Calculated properties

- 6H-ZnS (P63mc), Cl substituting for S (site 2 of 3), 16.7% Cl: PBEsol unit cell dimension a 3.785 Å, cell length c 19.50 Å, average distance from the dopant site to its 4 nearest neighbors 2.620 Å, relative variation of the volume per atom 5.033 %
- CsY2CAs (P4mm), P-on-C substitution (P_C), 1/6 substitution: PBEsol unit cell dimension a 4.800 Å, cell length c 7.516 Å, average distance from the dopant site to its 4 nearest neighbors 2.738 Å, relative variation of the volume per atom 3.046 %